Calculated properties

## gas-phase reaction SiEtF3 → SiF3 + Et
a collision-limit estimate on PBE0-D3(BJ) results
remark: not checked against measurements
upper-bound log10 k(p→∞) at 200 °C, with k in s⁻¹: -23.6
upper-bound log10 k(p→∞) at 300 °C, with k in s⁻¹: -16.0
upper-bound log10 k(p→∞) at 400 °C, with k in s⁻¹: -10.8

## Si in Fd-3m, in tension along [221], other stresses relaxed
RPBE results
remark: not checked against measurements
engineering strain corresponding to the ideal tensile strength: 22.5 %

## InGaZnO4 (amorphous), 13 O atoms (those within 4 Å of the defect) at interstitial H (charge -1; as H on metal; nearest metals In at 1.9 Å, In at 2.0 Å, Zn at 3.3 Å, Zn at 3.3 Å and Ga at 3.3 Å)
r2SCAN results
remark: not checked against measurements; a learned potential made the glass; usually not the lowest form at this charge; without the cell's charged background, about 0.2 eV higher per unit of positive charge
average initial-state O 1s core-level binding energy shift relative to the same atoms in the defect-free structure: -0.16 eV

## Si2CN4 in Aea2, point defect B_i, chemical potentials referenced to the elemental phases
HSE06 results
remark: a lower state may be missing; not checked against measurements
energy of defect formation with the Fermi level at the gap centre: 2.88 eV
ground-state defect charge for EF − EV = Eg/2: 1 e
defect formation energy at the valence band maximum (q = +3): -2.30 eV
defect formation energy at the valence band maximum (q = +1): -0.03 eV
defect formation energy at the valence band maximum (q = 0): 2.92 eV
defect formation energy at the valence band maximum (q = -1): 6.31 eV

## N2H4* + O* → NH2NH* + OH* over Ru(0001) at an O precoverage of 5.9 per nm², slab cell with a surface area of 1.02 nm²
rev-vdW-DF2 results
stretched N-H bond length in the TS geometry (bond breaking): 1.36 Å
length of the forming H-O bond in the transition state: 1.17 Å
magnitude of the TS imaginary frequency with the slab atoms held fixed: 913 1/cm
net atomic Bader charges summed over the adsorbate in the transition state: -0.64 e
ZPVE correction to the forward barrier height: -0.15 eV

## gaseous Rh(Me-amd)⁻, quartet, anion of: (N,N'-dimethylacetamidinato)rhodium
r2SCAN-D4//ωB97X-D3(BJ) results
remark: the doublet is spin-contaminated, so the true gap may differ much; a ground state's spin is unsure
electronic energy difference E(doublet) − E(quartet): 0.03 eV

## SiMeCl3 adsorbed on α-cristobalite SiO2(101) with 2.4 OSiMe3 and 2.4 OH per nm², coverage 0.61 per nm², intact
RPBE-D3//r2SCAN+rVV10 results
remark: not checked against measurements; one of several forms of this termination
ΔE_ads (negative means binding): -0.42 eV

## dissociation of adsorbed CH3CH2CH2 into adsorbed CH3CH2CH and H on Rh(211)
RPBE//rev-vdW-DF2 results
remark: not checked against measurements
ΔE of reaction with adsorbates at infinite separation: -0.18 eV

## the gas-phase dissociative electron attachment e⁻ + SiMe2F(NHSiMe3) → SiMeF(NHSiMe3)⁻ + CH3
PBE0-D3(BJ)//ωB97X-D3(BJ) results
remark: not checked against measurements
thermodynamic energy threshold E_thr at 0 K: 2.73 eV

## the fcc Rh(111) / CsCl-type RuSi(110) junction, listed from the bottom up, matched at 15:8 surface cells, strained by up to 1.1%, close-packed rows parallel
LAK + Landauer transport results
remark: the same calculation in r2SCAN missed its lab check on sharp joins of pure metals; an idealized interface
resistance-area product: 3.52 fΩ m²
mean electron reflection probability for incidence from the lower Rh: 91.0 %
mean backscattering probability for electrons from the upper RuSi: 50.7 %
ballistic Landauer conductance per unit area: 0.2011 ×10¹⁵ S/m²

## Pca2_1 Hf0.5Zr0.5O2 (101) slab in vacuum (8 cation layers), polar axis c, Hf and Zr in alternate planes, with 1 × (O replaced by N on the positive face and H⁺ added on the negative face) per 37 Å² cell
r2SCAN+rVV10 results
remark: not checked against measurements; sensitive to the arrangement of H
E_vac(P+ face) − E_vac(P− face): 0.37 eV
shift in bulk-based ionization potential from the bare-slab value (averaged over both surfaces): -0.41 eV

## dissociation of adsorbed CHF2 into adsorbed CF2 and H on Ir(211)
rev-vdW-DF2 results
remark: not checked against measurements
ΔE of reaction with adsorbates at infinite separation: -0.78 eV

## gas-phase reaction [Ag(NEtMe)]2 → 2 Ag(NEtMe)
a collision-limit estimate on ωB97M-V//PBE0-D3(BJ) results
remark: not checked against measurements
upper-bound log10 k(p→∞) at 200 °C, with k in s⁻¹: -3.1
upper-bound log10 k(p→∞) at 300 °C, with k in s⁻¹: 1.0
upper-bound log10 k(p→∞) at 400 °C, with k in s⁻¹: 3.9

## gas-phase reaction La(OiPr)3 → La(OiPr)2 + OiPr
a collision-limit estimate on ωB97M-V//PBE0-D3(BJ) results
remark: not checked against measurements
upper-bound log10 k(p→∞) at 200 °C, with k in s⁻¹: -31.4
upper-bound log10 k(p→∞) at 300 °C, with k in s⁻¹: -22.5
upper-bound log10 k(p→∞) at 400 °C, with k in s⁻¹: -16.2

## hydrogen-terminated (100) surface of Si0.5Ge0.5 in the 2×1 reconstruction, each dimer atom singly capped, following adsorption of 0.8 oxygen atoms per square nanometer, removal of one surface atom as SiO(g), 1.23 nm² slab cell
RPBE//r2SCAN+rVV10 results
remark: not checked against measurements; a rebuilt layer, which a real surface needn't reach; an upper bound; one random arrangement of the alloy
removal energy at the easiest site found, with any ligands taken from the surface: 3.46 eV

## fcc Cu Σ13 (510)[001] symmetric tilt GB with Al at the boundary, taking the place of copper atoms, 3.07 solute atoms per square nanometre
PBEsol + Landauer transport results
remark: the same calculation in r2SCAN missed its lab check on pure metals' clean boundaries; may not be converged
increase in resistance-area product over the clean boundary: 0.038 fΩ m²
resistance-area product: 0.150 fΩ m²
mean electron reflection probability: 14.5 %
ballistic Landauer conductance per unit area: 0.9684 ×10¹⁵ S/m²